When Ge2HfSiN4O2 [P1] is calculated with GGA-PBE, the volume is 15.1 Å³/atom.
We ran PBE+U on Gd2IrCo2Ge5 [Ima2] and found that its volume is 17.3 Å³/atom.
When MgZnO2 [Cm] (+1.5% uniaxial strain along [100]) is calculated with PET-OMAD-S (machine-learned potential), the volume is 11.9 Å³/atom.
When Ge2SSe [Pmn21] (+0.8% biaxial strain in the (010) plane) is calculated with rev-vdW-DF2, the volume is 22.5 Å³/atom.